First-principles data

We ran r2SCAN meta-GGA on AgAuCaO2 (No. 15) and found that its reciprocal of the direction-averaged inverse hole effective mass is 0.874 m_0.

We ran PBEsol+D3 on urea phase IV (CH4N2O) and found that its reciprocal of the direction-averaged inverse hole effective mass is 2.843 m_0.

We ran MS0 on Mg6SnO8 (Fm-3m) (+1.5% biaxial strain in the (001) plane, other dimensions held) (remark: doubtful) and found that its reciprocal of the direction-averaged inverse hole effective mass is 1.638 m_0.

We ran DFT-LDA on Bi2Si2O7 (C2/m) (+0.5% biaxial strain in the (001) plane) and found that its reciprocal of the direction-averaged inverse hole effective mass is 0.860 m_0.

When lead metagermanate (PbGeO3) (No. 59) is calculated with SCAN (remark: doubtful), the reciprocal of the direction-averaged inverse hole effective mass is 1.127 m_0.

We ran HLE16 on ordered Mg0.5Hg0.5S (No. 11) (remark: doubtful) and found that its reciprocal of the direction-averaged inverse hole effective mass is 0.830 m_0.

We ran mBJ on perovskite magnesium metagermanate (No. 62) and found that its reciprocal of the direction-averaged inverse hole effective mass is 1.701 m_0.

When thortveitite-type Mg2As2O7 (C2/m) (+2% uniaxial strain along [010]) is calculated with DFT-LDA, the reciprocal of the direction-averaged inverse hole effective mass is 1.364 m_0.

We ran DFT (PBEsol) on Na3Ba3As2Bi (No. 189) (under 3 GPa pressure) and found that its reciprocal of the direction-averaged inverse hole effective mass is 0.210 m_0.

When YCoZn4 (F-43m) (at 5 GPa) is calculated with DFT (PBEsol), the reciprocal of the direction-averaged inverse hole effective mass is 0.191 m_0.

When ordered GaSi0.5Ge0.5O3 (No. 157) (under 12 GPa pressure) is calculated with mBEEF, the reciprocal of the direction-averaged inverse hole effective mass is 0.956 m_0.

When AuCd2GaS4 (No. 121) (same cell size and shape as AgCd2GaS4) is calculated with r2SCAN meta-GGA, the reciprocal of the direction-averaged inverse hole effective mass is 0.411 m_0.

When Cd2ZnWO6 (No. 14) (shear strain of +4.5% between the [001] and [010] directions) is calculated with r2SCAN meta-GGA, the reciprocal of the direction-averaged inverse hole effective mass is 0.747 m_0, the energy relative to the unstrained structure is 4.552 meV per atom and the shear stress is 2.809 GPa.

We ran r²SCAN+D3(BJ) on TiSOCl6 (No. 2) (under 3 GPa pressure) and found that its reciprocal of the direction-averaged inverse hole effective mass is 2.262 m_0.

When ordered Ga0.125Al0.875P0.25As0.75 (No. 6) ((100)-plane biaxial strain: +1%) is calculated with GLLB-SC, the reciprocal of the direction-averaged inverse hole effective mass is 0.331 m_0.

We ran HISS on R-phase BFO ((11-20)-plane biaxial strain: +1%) (remark: doubtful) and found that its reciprocal of the direction-averaged inverse hole effective mass is 1.983 m_0.

We ran r²SCAN-L on GaAl2Se3 (No. 12) (same cell size and shape as GaAl2Te3) and found that its reciprocal of the direction-averaged inverse hole effective mass is 1.568 m_0.

When Ge4RuP4 (No. 1) (-2.25% uniaxial deformation along [100]) is calculated with DFT (PBEsol), the reciprocal of the direction-averaged inverse hole effective mass is 0.542 m_0, the energy relative to the unstrained structure is 4.060 meV per atom and the uniaxial stress (tension positive) is -3.109 GPa.

When K2SnAs2 (No. 72) (+0.8% uniaxial deformation along [010]) is calculated with r2SCAN meta-GGA (remark: doubtful), the reciprocal of the direction-averaged inverse hole effective mass is 1.419 m_0.

When MgCdZnPbS4 (No. 82) is calculated with DFT (PBEsol), the reciprocal of the direction-averaged inverse hole effective mass is 0.886 m_0.

We ran r²SCAN+D3(BJ)-ATM on ordered Hf0.25Ti0.75O2 (No. 71) and found that its reciprocal of the direction-averaged inverse hole effective mass is 2.254 m_0.

We ran DFT (PBEsol) on Y6UO12 (No. 148) (remark: doubtful) and found that its reciprocal of the direction-averaged inverse hole effective mass is 2.260 m_0.

When TiW2O8 (No. 164) (same cell size and shape as ZrW2O8) is calculated with r²SCAN+D3(BJ) (remark: doubtful: it relaxed to a cell whose proportions differ from the given one's by over 8%), the reciprocal of the direction-averaged inverse hole effective mass is 3.608 m_0.

We ran DFT-LDA on KNaSr2Cl6 (R3) (remark: doubtful) and found that its reciprocal of the direction-averaged inverse hole effective mass is 1.797 m_0.